First-principles data

formula, symmetry, case, functional, remark, result
pyrochlore Ca2Ta2O7, -, -, r²SCAN, -, calculated bandgap 2.70 eV
Fe4B3, C2/c, +4.5% shear strain between [001] and [010], r2SCAN+rVV10, -, net magnetic moment μ 1.14 μ_B/atom
InAl3P3Sb, Pmm2, +2% uniaxial strain along [001], HSE06@PBE, -, calculated smallest valence-to-conduction band gap at the same k-point 1.552 eV
CH2As4, P1, -, GAM, doubtful, CBM effective mass 0.36 m_0
CrCuAl, I4mm, -, GGA-PBEsol, not the ground state; doubtful; without LO-TO splitting, top zone-centre optical mode 343 cm^-1
Sr2SnI6, R-3m, at 2 GPa, HSE06+D3, -, average volume per atom 40.0 Å³/atom
Ge3SeTe2, P3m1, -, vdW-DF-C09, doubtful, hole effective mass (harmonic mean over directions) 0.097 m_0
Sr2HfTiO6, I4/m, +4.5% shear strain between [001] and [110], r²SCAN, -, CBM effective mass 0.79 m_0